DFT results

CoMnCrO4 [No. 91], 300 K by r2SCAN+U -> phonon thermal conductivity along the a axis 17 W m-1 K-1, κph ∥ b 17 W m-1 K-1, lattice thermal conductivity κl in the c direction 15 W m-1 K-1
Sr2ZnAsN [P21/m], at 300 K by r2SCAN meta-GGA -> lattice heat conductivity 3.8 W m-1 K-1, phonon thermal conductivity of the isotopically pure crystal 3.8 W m-1 K-1, κph with boundary scattering for 100 nm grains 2.7 W m-1 K-1, phonon thermal diffusivity 2.2 mm²/s, volumetric specific heat at constant volume 1.68 MJ/(m³ K), heat-capacity-weighted anharmonic phonon linewidth as a percentage of frequency 1.6